[hybrid DFT (HSE06)] Zr₃NbMg₂C₂ (P6̄m2, no. 187): calculated band gap E_g = 0.00 eV
[evGW@r2SCAN] ordered Cd₀.₆Hg₀.₄Se (Imm2, no. 44): calculated smallest direct gap = 0.531 eV
[DFT-PBEsol] RbRhSe₂ (R3̄m, no. 166): E_form = -0.71 eV atom⁻¹
[GFN1-xTB (tight binding)] V6C3O (R3): c44 = 75.38 GPa, Poisson's ratio (Voigt–Reuss–Hill average) = 0.315, polycrystalline P-wave velocity = 6.500 km s⁻¹, S-wave velocity of the polycrystalline material = 3.380 km s⁻¹, θ_D from elastic constants = 520.0 K